formula	symmetry	system	theory	average volume per atom [Å^3/atom]
ZrSnS4	P-4m2	-1% uniaxial strain along [001]	vdW-DF2	26